First-principles data

An O atom (bonded to 4 In; 3.40 Å from the defect) at an O vacancy (charge +2; the missing O was bonded to 1 In, 1 Ga and 1 Zn; nearest metals In at 2.6 Å, Zn at 2.9 Å and Zn at 3.4 Å) in low-density amorphous structure of InGaZnO4 at 5.24 grams per cubic centimetre was studied in r²SCAN (remark: such values missed their lab check; a learned potential made the glass; includes a lasting rearrangement of the glass), where its NQCC C_Q for ¹⁷O equals -3.71 MHz and its ηQ equals 0.64.